DFT results

* TiMnGa4 in P4/mmm, Hf substituting for Ti, 1 in 4: PBEsol substitution energy 0.67 eV
* V5S8 in C2/m, Co substituting for V (site 1 of 3), 1 in 10: MACE-MPA-0 (machine-learned potential) substitution energy 1.28 eV
* GaNi₃Zn₃ in R3̄m, gallium-site silicon, 1 in 4: r2SCAN+SOC substitution energy -0.05 eV
* NbO₈Ti₂V in Immm, titanium-site ruthenium, 1 in 8: r2SCAN+D3(BJ) (remark: doubtful: it includes the strain energy of another functional's geometry) substitution energy 6.43 eV
* CSc₃Si in Pm3̄m, silicon-site indium, 1 in 7: PBEsol substitution energy 0.00 eV
* Hg2Zn4S5Se in P3m1, Ga substituting for Hg (site 1 of 2), 1 in 6: rev-vdW-DF2 (remark: doubtful: it includes the strain energy of another functional's geometry) substitution energy -0.65 eV
* O₅SiSr₃ in I4/mcm, strontium-site lead (10-fold site), 1 in 12: MACE-MPA-0 (machine-learned potential) substitution energy 3.94 eV
* B₂PTa₅ in Fmmm, tantalum-site cobalt (4-fold site), 1 in 20: HSE06 substitution energy 0.78 eV
* AgTi₃ in P4/nmm, silver-site gold, 1 in 8: r²SCAN substitution energy -0.73 eV
* S₂Sn in R3̄m, tin-site magnesium (site 1 of 2), 1 in 12: PET-OMAD-S (machine-learned potential) (remark: doubtful: it includes the strain energy of another functional's geometry) substitution energy 0.83 eV
* IrP₂ in P2₁/c, iridium-site nickel, 1 in 12: r2SCAN+rVV10 substitution energy 1.88 eV
* MgCd4Zn2Te7 in Imm2, Hg substituting for Zn (site 1 of 2), 1 in 4: PBEsol substitution energy 0.45 eV
* As₂Ga₄PSb in Pm, arsenic-site selenium (site 1 of 2), 1 in 8: r²SCAN (remark: doubtful: the k-mesh, or the interpolation on it, may be too coarse) substitution energy 0.24 eV
* MnNi₂Sc₂ in C2/m, nickel-site iron, 1 in 12: PET-OMat-S (machine-learned potential) substitution energy 0.69 eV
* Ni₂Si₂Zr in I4/mmm, silicon-site cobalt, 1 in 10: AM05 (remark: doubtful: it includes the strain energy of another functional's geometry) substitution energy 2.32 eV
* Al₄CaO₈Sr in Imm2, oxygen-site fluorine (site 1 of 3), 1 in 24: r2SCAN+D3(BJ) substitution energy 2.67 eV
* ordered Sn₀.₇₅Ge₀.₂₅O₂ in Pmmm, oxygen-site phosphorus (site 4 of 4), 1 in 16: PBEsol substitution energy 5.75 eV
* Ge3Si in R3m, As substituting for Ge (site 4 of 12), 1 in 36: r²SCAN substitution energy 0.74 eV
* D022 Al₃V, aluminum-site tin (site 2 of 2), 1 in 27: mBEEF (remark: doubtful: it includes the strain energy of another functional's geometry) substitution energy 1.04 eV
* In₃Te₃Y₁₀ in P6̄2m, tellurium-site selenium, 1 in 6: MACE-MPA-0 (machine-learned potential) substitution energy -0.22 eV
* O₂Si in P1̄, silicon-site magnesium (site 2 of 2), 1 in 12: PBEsol+D3(BJ) (remark: doubtful: it includes the strain energy of another functional's geometry) substitution energy 6.85 eV
* T′-CuLa₂O₄, copper-site palladium, 1 in 5: r²SCAN substitution energy 0.30 eV
* CaScSe₂ in P4/mmm, calcium-site sodium, 1 in 8: MACE-MPA-0 (machine-learned potential) substitution energy 0.87 eV
* hexagonal GeSb4Te7 in P-3m1, Ru substituting for Ge, 1 in 4: rev-vdW-DF2 substitution energy 1.34 eV
* PtSi₂ in Pnnm, silicon-site aluminum, 1 in 16: PET-OMat-S (machine-learned potential) substitution energy -0.14 eV
* ferroelectric LiO₃Ta in R3c, tantalum-site arsenic, 1 in 8: PET-OMat-S (machine-learned potential) substitution energy 6.67 eV
* Bi₂CuO₄ in P4/ncc, copper-site platinum, 1 in 4: PBEsol (remark: not the ground state) substitution energy 0.31 eV
* MgRu₅Y₆ in C2/m, ruthenium-site silver (site 3 of 3), 1 in 10: PBEsol substitution energy -0.47 eV
* CoNi₂Pt₂ in I4mm, platinum-site lead (next to 4 Co, 4 Ni and 4 Pt), 1 in 10: PBEsol substitution energy 1.10 eV
* AgRh₂Zr₂ in P4/mbm, zirconium-site titanium, 1 in 12: PET-OMAD-S (machine-learned potential) substitution energy 0.37 eV
* D019 InTi₃ in P6₃/mmc, indium-site yttrium, 1 in 6: PBEsol substitution energy 2.07 eV
* Hf₃N in R3̄c, hafnium-site zirconium, 1 in 24: PET-OMAD-S (machine-learned potential) substitution energy 0.00 eV